At the r²SCAN+rVV10 level, Fe2Pd7 [Fmmm] shows an atomic volume of 14.3 A^3/atom.